Computed values

We ran HSE06 on YAgTe2 (P-421m) and found that its calculated band gap is 1.5 eV.

We ran r2SCANh on CaMo2O4 (I-4m2) and found that its volume is 12 Å³/atom.

We ran r2SCAN+U on LiCr(CO3)2 (R-3) and found that its elongation of the equilibrium shape is 1, its flatness of the equilibrium shape is 1.92, its share of the equilibrium shape on its main form of face is 45 %, its mean surface energy of the equilibrium shape is 0.63 J/m², its formation energy of a 5 nm particle is -1.885 eV per atom and its sphericity of the equilibrium shape is 0.85.

When Mg2PdCu3(11-23) (R-3m) is calculated with r2SCAN, the work function is 4.1 eV.

We ran r2SCAN on Ag32N (Pm-3m) (no spin) and found that its volume is 17 Å³/atom.

We ran r2SCAN on Ba4Cu2Sc2O9 (Pmmm) and found that its density is 5.59 g/cm³, its energy above competing phases is 22 meV/atom, its cohesive energy is 5.60 eV/atom and its states at Fermi level is 0.28 per eV per atom.

We ran r2SCAN on Y3MnNi8 (R3m) and found that its energy of formation is -0.3 eV/atom.

We ran r2SCAN+rVV10 on Sc5N4 (R-3m) and found that its shear modulus is 89 GPa and its Young's modulus is 225 GPa.

We ran HSE06, as a correction to r2SCAN+rVV10 on SrAu2SnSe4(001) (I222) (remark: the crystal distorts in a learned potential) and found that its ionisation energy by HSE06 at the most stable face is 5.65 eV and its electron affinity by HSE06 is 4.45 eV.

We ran r2SCAN on LiMg3Pt4 (P4/mmm) and found that its shear modulus is 58 GPa and its Young's modulus is 152 GPa.

When the (21-30) surface of Y2Ge (P-62m) is calculated with PBEsol, the surface energy is 1.2 J/m2.

We ran r2SCAN+D4 on trigonal GST-427 and found that its net moment is 0.0 μB/atom.

When PbMgSnO3 (Pnma) (no spin) is calculated with r2SCAN, the bulk modulus is 31 GPa.

We ran r2SCAN on CsAu3Si2 (P6/mmm) and found that its net moment is 0.0 μB/atom.

We ran r2SCAN+rVV10 on LaSnSe3 (P21/c) and found that its density is 5.77 g/cm³, its energy above competing phases is 151 meV/atom and its cohesive energy is 4.42 eV/atom.

When Pd2InAl (Fm-3m) is calculated with r2SCAN, the mean energy of a set of vacancies is 0.20 eV.